Computed values

crystal, symmetry, case, functional, result
Cu2 Ge1 Mg1 Se3 Te1 (001), Cm, -, r2SCAN, surface energy 0.3 J m⁻²
defect chalcopyrite HgGa₂S₄, I4̄, temperature: 300, Boltzmann equation in the hybrid HSE06, "average lattice thermal conductivity at 300 K (HSE06) 3.15 W m⁻¹ K⁻¹; phonon thermal conductivity κph in the direction where it is lowest, from the Boltzmann equation with HSE06 at 300 K 3.08 W m⁻¹ K⁻¹; κL,max/κL,min at 300 K (HSE06, BTE) 1.03; mean frequency-normalised phonon linewidth at 300 K from HSE06 Boltzmann transport 1.74 %; fractional contribution of the wave-like channel to κph at T = 300 K (BTE, HSE06 force constants) 2.35 %"
Zn2GeO4, R-3, gap: G0W0, "MPB, on r2SCAN with the gap of G0W0 from r2SCAN", short-wavelength limit of anomalous group-velocity dispersion in a waveguide 685 nm
Ag1 La4 Te3, Pm3̄m, -, r2SCAN, shear modulus G 23 GPa; Young's modulus (Y) 61 GPa